ωB97M-V/SMD//B3LYP-D4 with no outer waters and a literature proton hydration energy run on [NbOF2(OH)2(H2O)]⁻ = [NbOF2(OH)3]²⁻ + H⁺ (aqueous) (remark: this method missed its lab check; the method's mean absolute error on like measurements is 4.1 log units) finished: −log₁₀ K_a (T = 25 °C) = 11.1, standard-state reaction Gibbs free energy (25 °C) = 63.1 kJ mol⁻¹
r²SCAN-D4/SMD//B3LYP-D4 with no outer waters and a literature proton hydration energy run on deprotonation of [Ni(C3H2O4)(H2O)4] to [Ni(C3H2O4)(OH)(H2O)3]⁻ and H⁺ in aqueous solution, ligand, in any protonation state: malonate (remark: the same calculation in ωB97M-V/SMD missed its lab check; the method's mean absolute error on like measurements is 4.0 log units) finished: −log₁₀ K_a (T = 25 °C) = 13.7
r²SCAN-D4/SMD//B3LYP-D4 with no outer waters and a literature proton hydration energy run on [Ni(C2H8N2)(H2O)4]2+ = [Ni(C2H8N2)(OH)(H2O)3]+ + H+ (aqueous), ligand, in any protonation state: ethylenediamine (remark: the same calculation in ωB97M-V/SMD missed its lab check; the method's mean absolute error on like measurements is 4.0 log units) finished: −log₁₀ K_a (T = 25 °C) = 12.0
r²SCAN-D4/SMD//B3LYP-D4 with 12 explicit outer waters run on [VO(OH)(H2O)4]2+ = [VO2(H2O)4]+ + H+ (aqueous) (remark: the same calculation in ωB97M-V/SMD missed its lab check; the method's mean absolute error on like measurements is 2.6 log units) finished: −log₁₀ K_a (T = 25 °C) = -3.6
ωB97M-V/SMD//B3LYP-D4 with 12 explicit outer waters run on [InF(H2O)5]2+ = [InF(OH)(H2O)4]+ + H+ (aqueous) (remark: this method missed its lab check; the method's mean absolute error on like measurements is 1.6 log units) finished: −log₁₀ K_a (T = 25 °C) = 4.2, standard-state reaction Gibbs free energy (25 °C) = 24.1 kJ mol⁻¹
PBE0-D3(BJ)/SMD//B3LYP-D4 with no outer waters and a literature proton hydration energy run on reaction [Cr(H2O)6]³⁺ ⇌ [Cr(OH)(H2O)5]²⁺ + H⁺ in aqueous solution (remark: the same calculation in ωB97M-V/SMD missed its lab check; the method's mean absolute error on like measurements is 4.1 log units) finished: −log₁₀ K_a (T = 25 °C) = -3.4
DLPNO-CCSD(T)/CBS//B3LYP-D4 plus ωB97M-V/SMD solvation with no outer waters and a literature proton hydration energy run on solution-phase equilibrium [Pb(OH)(H2O)4]⁺ ⇄ [Pb(OH)2(H2O)2] + H⁺ + H2O (solvent: water) (remark: the same calculation in ωB97M-V/SMD missed its lab check; the method's mean absolute error on like measurements is 4.4 log units) finished: −log₁₀ K_a (T = 25 °C) = 8.5
ωB97M-V/SMD//B3LYP-D4 with no outer waters and a literature proton hydration energy run on the aqueous equilibrium [Ce(HO2)2(H2O)5]⁺ ⇌ [Ce(HO2)2(OH)(H2O)4] + H⁺, ligand, in any protonation state: peroxide (remark: this method missed its lab check; the method's mean absolute error on like measurements is 4.1 log units) finished: −log₁₀ K_a (T = 25 °C) = 13.6, standard-state reaction Gibbs free energy (25 °C) = 77.7 kJ mol⁻¹